Simulation summary

Q: What does MS-B86bl give for ordered InP₀.₃₇₅Sb₀.₆₂₅ (Cm) (Cm ordering, 46% unlike pairs)?
A: The calculated band gap E_g is 0.00 eV.

Task: estimate the rev-vdW-DF2 result for AlAsSiS (P3m1) (+1% biaxial strain in the (0001) plane, other dimensions held).
Answer: harmonic mean of the directional hole effective masses 0.424 m₀, median optical transition energy 4.425 eV, E(ε) − E(0) 1.998 meV atom⁻¹ and direction-averaged in-plane stress σ_ip (positive for tension) 1.443 GPa

Task: estimate the r2SCAN+D3(BJ) result for PdS₂Br₆ (P1̄).
Answer: polycrystalline shear modulus in the Voigt-Reuss-Hill approximation 5.83 GPa, Hill Young's modulus E_H 15.38 GPa and isotropic Poisson ratio (VRH) 0.319

Task: estimate the r2SCAN+rVV10 result for Sn₃ZrSe₆Te₂ (P3m1).
Answer: E_f -0.62 eV atom⁻¹